[r2SCAN+U] Co(VO)₂(PO₄)₂ (P2₁/c): b-axis hole mass m_h,b = 6.0 m_0
[r2SCAN+rVV10] C₅H₆AgNO₃ (P2₁/c): mean Bader charge on silver atoms = 0.66 e, mean Bader charge on carbon atoms = 0.72 e, mean Bader charge on oxygen atoms = -1.24 e, mean Bader charge on nitrogen atoms = -1.31 e, mean Bader charge on hydrogen atoms = 0.13 e
[r²SCAN] Ba₃Bi₂ThO₉ (P-3m1): total solar absorptance of an opaque surface = 81 %, T_lum (film thickness 10 nm) = 88 %, width of the hyperbolic region = 0.00 eV, interband ε_2 averaged over 800–2500 nm = 6.4
[r2SCAN+rVV10 shifted to the HSE06 gap] CsRbAuI (R3m): long-wavelength refractive index = 1.91, optical permittivity ε_opt = 3.64, refractive index at 589 nm = 2.01, birefringence in the long-wavelength limit = 0.020, birefringence Δn at 589 nm = 0.015, Abbe coefficient = 11
[r²SCAN] LiEu₂(CN₂)I₃ (Fd-3m): magnitude of the Eu spin magnetic moment with spin-orbit coupling = 6.77 Bohr magnetons, net μ_spin (SOC) = 13.96 μB per formula unit
[r²SCAN] Ba₂YF₇ (P2₁/c): mean Bader charge on barium atoms = 1.74 e, mean Bader charge on yttrium atoms = 2.38 e, mean Bader charge on fluorine atoms = -0.84 e
[r2SCAN+rVV10] BaBi₃ (C2/m): ρλ along the worst axis = 107 ×10⁻¹⁶ Ω m²
[r²SCAN] La₂NiIr (Amm2): lanthanum 5d occupation number per atom = 2.2, centre of gravity of the occupied La 5d states with respect to the Fermi energy = -2.36 eV, lanthanum 4f occupation number per atom = 0.2, centre of gravity of the occupied La 4f states with respect to the Fermi energy = -1.80 eV, nickel 3d occupation number per atom = 8.9, centre of gravity of the occupied Ni 3d states with respect to the Fermi energy = -1.65 eV
[r²SCAN] Ba₂SiN₂ (Cmce) (remark: metallic, and in good metals electrons carry most of the heat): ratio of bulk modulus to shear modulus = 2.63, longitudinal sound velocity = 3.99 km/s, transverse speed of sound = 2.00 km/s, average sound speed v_avg = 2.25 km/s, T_Debye = 239 K, amorphous limit of the lattice thermal conductivity = 0.57 W/mK
[r²SCAN] CaIn₂Ga (P4/mmm): 400–700 nm absorption cross section per volume of a sphere in water in the small-particle limit = 9.5 μm²/μm³, 700–1350 nm absorption cross section per volume of a sphere in water in the small-particle limit = 1.9 μm²/μm³
[r2SCAN+SOC] Rb2BeF4 (Pnma): valence-band spin splitting Δ_v = 0.00 meV, linear spin-splitting coefficient for holes = 0.00 eV Å, conduction-band spin splitting Δ_c = 0.00 meV, spin-splitting parameter α of the conduction band = 0.00 eV Å
[r2SCAN+rVV10] C₁₃H₁₃FO₄ (P2₁): energy above the convex hull = 269 meV per atom, E_coh per atom = 4.91 eV atom⁻¹, mass density = 1.57 g cm⁻³